Computed values

[DFT-HSE06] nitrosonium hexafluorophosphate ((NO)(PF₆)) (space group Cc): calculated minimum vertical gap between the valence and conduction bands = 4.72 eV